DFT results

PBEsol predicts that a Se dopant on an O site (SeO) (site 1 of 3) in MnZn2O3 (Cc, monoclinic) (substitution level 1/18) (remark: doubtful: it relaxed to a cell whose proportions differ from the given one's by over 8%) has a substitution energy of 2.5 eV.
PBEsol predicts that ZrPtSi2(001) surface (Cmcm, orthorhombic) (5.9-Å-thick slab) has a density of states within about 0.2 eV of the Fermi level of 0.716 states/eV per atom.
HSE06 gives InAl2NP2(100) surface (Imm2, orthorhombic) (9.4-Å-thick slab) a computed band gap of 2.1 eV.
HSEsol gives ordered Cd0.6Zn0.4S0.4Se0.6(11-20) surface (R3m, rhombohedral) (6.1-Å-thick slab) (remark: doubtful: it includes the strain energy of another functional's geometry) a surface energy of 0.4 J/m2.
mBEEF predicts that SrAgVTe3(100) surface (P21/m, monoclinic) (7.6-Å-thick slab) has a density of states within about 0.2 eV of the Fermi level of 0.402 states/eV per atom, a spin polarisation near the Fermi level of 95.57 % and a largest spin moment on one atom of 2.340 μB.
HSE06 gives a P dopant on a N site (PN) (site 4 of 6) in ScGa2Al3N6 (P3m1, trigonal) (substitution level 1/18) a computed widest gap near the Fermi level of 3.571 eV and a computed gap between filled and empty levels of 3.571 eV.
MACE-MPA-0 (machine-learned potential) predicts that SrCa3Pt (Pm-3m, cubic) has a formation energy of -0.5 eV/atom.
TM predicts that Pb6Sn2Se2AsTe5 (Cm) (far pair) has a computed widest gap near the Fermi level of 0.395 eV and a computed gap between filled and empty levels of 0.000 eV.
HSE06 gives CaHgGe (P4/nmm, tetragonal) a density of states within about 0.4 eV of the Fermi level of 0.217 states/eV per atom.
PET-OMat-S (machine-learned potential) gives V4Pt5Au(101) surface (P4/mmm, tetragonal) (10.7-Å-thick slab) a surface energy of 2.2 J/m2.
HSE06 gives a neutral As-site vacancy (VAs) in YNi4As2 (P42/mnm, tetragonal) (28 atoms per supercell, pure elements as reference) (remark: doubtful: it includes the strain energy of another functional's geometry) a formation energy of 3.2 eV.
PBEsol+SOC predicts that the (010) surface of URuB4 (Cmmm) (9.3 Å film) (remark: doubtful: it includes the strain energy of another functional's geometry) has a surface energy of 3.2 J/m2.
PET-OMAD-S (machine-learned potential) predicts that Hf2TaAg (Ama2, orthorhombic) has a formation energy of 0.1 eV/atom.
PBEsol gives Na2PtSe2(100) surface (Cmc21, orthorhombic) (3.7-Å-thick slab) an electron affinity of 3.0 eV.
r2SCAN gives a Be dopant on a Ni site (BeNi) in 2H-barium nickelate (substitution level 1/6) a lattice constant a of 5.683 Å, a lattice constant c of 4.680 Å and a change in volume per atom of -0.953 %.
PBEsol gives a Ti dopant on a vanadium site (Ti_{V}) (site 2 of 2) in V4InC2As (P-6m2, hexagonal) (substitution level 1/16) a substitution energy of -0.7 eV.